At the r2SCAN on r2SCAN+rVV10 geometries level, a surface Co atom (bonded to H and 9 Co, and to O of the adsorbate; 0.1 Å above the adsorbate-free surface's top heavy atom) beside the adsorbed product of the step OH* → O* + H* (earlier: OH is adsorbed alone) on adsorbate-free Co(0001) (surface concentration Γ = 1.19 nm⁻²) (remark: the product may have lower forms) shows a Co Bader charge (ground state) of 0.33 e, a final-state Bader charge of Co, including the core-hole charge of 0.16 e, a spin magnetic moment localised on the cobalt site in the ground state (GS) of 1.86 μ_B and an on-site spin magnetic moment μ_s of Co (XPS final state, with core hole) of 0.51 μ_B.
According to r²SCAN, an O atom (bonded to 1 In, 1 Ga and 2 Zn; 3.66 Å from the defect) at interstitial H (charge +1; as a hydroxyl; nearest metals In at 2.6 Å, In at 2.6 Å, In at 2.6 Å, Zn at 2.7 Å and Zn at 3.0 Å) in amorphous InGaZnO₄ generated with a cooling rate of 3 K/ps (remark: such values missed their lab check; a learned potential made the glass) has a ¹⁷O QCC (C_Q) of 2.96 MHz and a quadrupole asymmetry parameter η of 0.40.
According to HSE06, Sc on the Zr site (Sc_Zr) in m-zirconium dioxide (charge +1, spin 1, about C1 symmetry, nucleus: O with 2 Zr at 2.04 to 2.08 Å and 1 Sc at 2.17 Å, 2.57 Å from the atom with the most spin) (remark: a lower, rearranged state exists) has a smallest-magnitude principal value of the ¹⁷O hyperfine tensor of -0.04 MHz, a ¹⁷O principal hyperfine coupling constant (middle by magnitude) of -0.48 MHz, a principal component of A(¹⁷O) with the largest absolute value of -20.6 MHz and a core-polarization contribution to the ¹⁷O isotropic hyperfine coupling constant of 5.82 MHz.
According to HSE06, a Si vacancy near the interface of SiO₂ on the (112̄0) face of 4H-SiC (0.7 Å from interface 1 inside the 4H-SiC, coordinated by 3 C and 1 O) (remark: one site in one model; a metastable level; the defect moves or rebonds away from this site; includes a wider rearrangement of the stack; its rebonding leaves an atom further out short of a bond; this method missed its lab check) has a defect level (0/-1) above E_V of 4H-SiC of 2.81 eV, a 0/-1 charge-transition level with respect to the 4H-SiC CBM, positive below it of 0.32 eV, a (0/-1) charge transition level above the a-SiO₂ VBM of 5.22 eV and a depth of the (0/-1) defect level below the conduction band edge of amorphous SiO₂ of 2.25 eV.
According to rev-vdW-DF2, SiH₃Cl* → SiH₃* + Cl* on I-precovered, Si-terminated tetragonal MoSi₂(112) (5.6 I/nm²) (cell cross-section 1.24 nm^2) (remark: the barrier may be too high, as the path starts above the reactants' lowest state; the surface itself rearranges; the layer rearranges into a higher form than its reference, and a lower one may exist; the search may have missed a lower arrangement of the layer) has a r(Si···Cl) of the scissile bond in the transition structure of 2.42 Å, an imaginary frequency of the transition state (magnitude, rigid slab) of 218 1/cm, a Bader charge on the adsorbate in the transition state (net) of -0.25 e and a zero-point energy contribution to the forward activation barrier of -0.02 eV.
According to HSE06, H on the P site (H_P) in ordered Ga₀.₇₅Al₀.₂₅P (P4̄3m) (alloy with an ordered atomic arrangement) has a highest stable defect charge state of 2 e and a lowest charge state that is stable of -2 e.
According to RPBE-D3(0) on r2SCAN+rVV10 geometries, one CO molecule on a free-standing h-BN monolayer with a pore of four hexagons fused like pyrene (16 atoms removed), each of the 10 pore-edge atoms saturated by one H (relaxed defect asymmetric between its two sides, one designated the upper) (remark: r2SCAN+rVV10 missed its lab check on the few such cases measured; partly strain, at r2SCAN+rVV10's lattice constant; only a gas that has settled in a well meets a barrier) has a permeation transition-state energy relative to the gas phase of -0.225 eV.
At the r2SCAN+rVV10 on rescaled rev-vdW-DF2 geometries level, inward migration of atomic hydrogen at the (100) surface of rhodium (weakest-bound H_ads of 6 per cell (10.4 atoms nm⁻²), starting in the first 2.15 Å below the surface and ending 2.15–4.3 Å below it, both at minimum-energy sites, coadsorbates staying on the surface) (remark: not checked against measurements; the saddle leads to a state with another adatom moved) shows an overall activation barrier E_a (not ZPE-corrected) of 0.34 eV.
At the r2SCAN molecular dynamics level, one impact of a neutral 25 eV Xe atom on reconstructed variant of F-bearing amorphous SiO₂ (normal incidence, impact line 0.56 Å from a F atom 1.4 Å below the top and 0.92 Å from a Si atom 2.3 Å below the top, slab at 0 K) (remark: the total energy wasn't well conserved; one trajectory, not a mean; a learned potential made the glass) shows an energy of the most energetic O recoil in the target of 3.03 eV, an energy of the most energetic Si recoil in the target of 2.37 eV and an energy of the most energetic F recoil in the target of 6.93 eV.
According to optB88-vdW//rev-vdW-DF2, the reaction WOF4* → WOF3* + F* on Si-terminated tetragonal WSi2(112) precovered with 14.5 Si per nm² (1.24 nm² cell) (remark: the same calculation in rev-vdW-DF2 missed its lab check on clean surfaces' barriers; an adsorbed state may be short-lived; the search may have missed a lower arrangement of the layer) has an E_TS − E_IS, with the adsorbed reactant as initial state of 0.35 eV.
At the DD-r2SCAN level, Co on the Al site (Co_Al) in wurtzite aluminum nitride (P6₃mc) (total magnetization (μB): 4 for q = 0, 3 for q = -1) (remark: such values missed their lab check) shows a vertical transition energy for radiative electron capture, initial charge state 0 of 3.44 eV, a vertical optical ionization energy, electron to the conduction band, initial charge state -1 of 4.85 eV, a vertical photoluminescence energy for hole capture at charge -1 of 1.80 eV and a vertical optical transition energy for hole ionization at q = 0 of 3.20 eV.
According to PBEsol + non-self-consistent spin-orbit coupling on rescaled r2SCAN geometries, a freestanding 0.68 nm thick membrane with (112) surface orientation, made of niobium arsenide (I4₁md) (6 atomic planes, asymmetric terminations, Nb-terminated upper surface with an ordered array of 3.2 N adatoms per nm², 300 K, current parallel to [111̄]) (remark: not checked against measurements; functionals differ widely on its moments) has a Sharvin conductance per unit width with E_F shifted by -0.2 eV of 1.27 G₀/nm, a Sharvin conductance per unit width with E_F shifted by -0.1 eV of 1.41 G₀/nm, a Sharvin conductance per unit width with E_F shifted by +0.1 eV of 2.66 G₀/nm and a Sharvin conductance per unit width with E_F shifted by +0.2 eV of 2.61 G₀/nm.
At the r2SCAN + T-matrix and Boltzmann transport level, interstitial Cr in 4H-SiC (P63mc) (4H polytype, charge +1, 1 unpaired electron, no free-carrier scattering, averaged over directions) (remark: this method missed its lab check on dopants that give free carriers; the defect's scattering is probably a little low; leaves out scattering by the defect's spin or reorientation) shows a critical defect density n_c for a 10% loss of lattice thermal conductivity (LTC) at room temperature of 7.4e+18 cm⁻³ and a critical defect density n_c for a 50% loss of lattice thermal conductivity (LTC) at room temperature of 1.1e+20 cm⁻³.
According to rev-vdW-DF2, an ordered monolayer of the thiol C11H24OS (R-SH → RS* + H*, R = 11-hydroxyundecyl, H* on a surface anion) on adsorbate-free GaN(101̄0) (surface density 4.06 molecules per nm², 2 in each cell) (remark: this kind of calculation missed its lab check) has an adlayer thickness from the outermost atom of the uncoated surface to that of the adsorbates, disregarding hydrogen of 12.4 Å.
At the r2SCAN+rVV10 level, the ligand transfer F* + BBr3 → Br* + BFBr2, which hands Br to a top Zr atom (originally bonded to 6 F) on β-ZrF₄ (1̄11) facet (1.80 nm^2 surface supercell) (remark: not checked against measurements) shows an adsorption energy before reaction (negative if bound) of -0.56 eV, a reaction energy at infinite separation of both reactants and products of -0.43 eV, an E(adsorbed products) − E(separated reactants) of -0.93 eV and an energy to desorb the gaseous product of 0.50 eV.
At the r2SCAN with HSE06 band edges level, C on Al's site in InAl3P4 (P-43m) (an ordered alloy, with the pure elements as reservoirs) (remark: not checked against measurements) shows a midgap formation energy of 5.34 eV and a q minimizing the formation energy E_f(q) at E_F = E_g/2 above the VBM of 1 e.
At the ωB97X-D3(BJ) level, the gas-phase ligand exchange TiH(N(CH3)2)2Cl + SiH4 → TiH2(N(CH3)2)2 + SiH3Cl shows an entropy of reaction at 298 K and 1 bar of 18.1 J/(mol K) and a ΔZPE of reaction of -3.4 kJ/mol.
At the PBEsol ΔSCF on HSE06 geometries level, an added O atom (bonded to 4 Hf at 2.02 to 2.59 Å; 2.8 Å into the amorphous HfO2 from the interface) at interstitial O (charge -2; 2.8 Å into the amorphous HfO2 from the interface) in a stack of HfO₂ on SiO₂ (both amorphous) (remark: atoms' shifts narrowly missed their lab check; one small model of the interface; includes a wider rearrangement of the stack; atoms move off their sites) shows an O 1s XPS peak shift toward higher binding energy from the average position inside the amorphous HfO₂ before the defect is introduced of -0.95 eV, an initial-state O 1s CLS vs. the mean line of the defect-free a-HfO₂ interior of -0.83 eV and a final-state relaxation component of the oxygen 1s photoemission shift from the average line inside the amorphous HfO₂ before the defect is introduced of -0.12 eV.
According to ωB97M-V/SMD//B3LYP-D4 with no outer waters, aqueous [AsO3(C2H3O2)]²⁻ (tetrahedral, singlet, ligand bound by 1 carboxyl O; ligand, in any protonation state: acetate) has an As–O(carboxyl) Wiberg bond index of 0.46 and a Wiberg bond index (WBI) of the As–oxo bond of 1.05.
At the B3LYP-D4/C-PCM level, transition state 3 of the Si(OH)F₂-GeH₃ + HF₂⁻ reaction in water (Si–Ge scission pathway, cluster model of SiGe) (3 further explicit waters, etchant at 1 mol/L, associative path; at this point: Si-Ge breaks) shows a length of the Si–Ge bond to the leaving group of 3.714 Å and an imaginary frequency magnitude of 46 1/cm.
At the r²SCAN level, an O atom (bonded to 4 In; 3.01 Å from the defect) at interstitial H (charge +1; as a hydroxyl; nearest metals In at 2.3 Å, In at 2.5 Å, In at 2.6 Å, Zn at 2.7 Å and In at 2.8 Å) in a-In–Ga–Zn–O with cation ratio In:Ga:Zn = 3:2:1 (remark: not checked against measurements; a learned potential made the glass; without the cell's charged background, about 0.2 eV higher per unit of positive charge; with the core hole its sign may differ) shows an initial-state oxygen 1s core-electron binding energy minus its mean value in the film without defects of 0.26 eV and an initial-state O 1s core-level binding energy shift relative to the same atom in the defect-free structure of 0.25 eV.
At the r2SCAN with half a core hole level, an O atom (neighbours Zn at 1.91 Å (which has 4 O), Zn at 1.98 Å (4 O), In at 2.20 Å (5 O), In at 2.39 Å (6 O); 2.67 Å from the defect) at an O vacancy (charge +2; the missing O was bonded to 3 In and 1 Zn; nearest metals In at 2.2 Å, In at 2.6 Å, Zn at 2.7 Å, In at 2.7 Å and In at 3.3 Å) in amorphous In-Ga-Zn oxide (In:Ga:Zn = 2:1:1) (1 eV broadening, energy scale calibrated to ZnO's measured peak) (remark: not checked against measurements; a learned potential made the glass; includes a lasting rearrangement of the glass) shows a cross section at the 1st of 4 maxima in the O K-edge NEXAFS spectrum of 1.09 Mb, an O K-edge XANES peak height (absolute cross section, 2nd of 4 peaks) of 0.78 Mb, an absolute height of the 3rd of 4 oxygen K-edge absorption peaks of 0.49 Mb and an absolute height of the 4th of 4 oxygen K-edge XAS peaks of 0.48 Mb.
At the rev-vdW-DF2 level, the reaction Ru(EtCp)(dmpd)* → Ru(dmpd)* + (EtCp)* on Ru(10-15) precovered with 5.9 NH per nm² (1.69 nm² cell, dmpd: 2,4-dimethylpentadienyl) (remark: the barrier may be far too high, as the path may not begin at the reactant's lowest pose; the saddle has no imaginary mode on a rigid slab; the layer rearranges into a higher form than its reference, and a lower one may exist; the search may have missed a lower arrangement of the layer) shows a r(Ru···C) of the scissile bond in the transition structure of 3.11 Å, a Bader charge on the adsorbate in the transition state (net) of -0.66 e and a zero-point energy contribution to the forward activation barrier of -0.03 eV.
At the r²SCAN level, a vacancy on a Ge site near the interface of pseudomorphic Ge on (001) Si (2.2 Å into Ge from interface 1, 4-fold Ge-coordinated site) (remark: one site in one model; one charge is only metastable; the same calculation in HSE06 missed its lab check) shows a (0/-1) charge transition level above the Ge VBM of -0.16 eV.